{"compound": "RhZr5 (011)", "space_group": "Cmcm, orthorhombic", "method": "r²SCAN", "surface energy σ [J/m²]": 1.9}